DFT results

With MACE-MPA-0 (machine-learned potential), we obtain for TiGeO₄ (#12) (75% unlike-species pairs, C2/m ordering) an energy relative to the C2/m order with 25% unlike pairs of 3.273 meV/atom.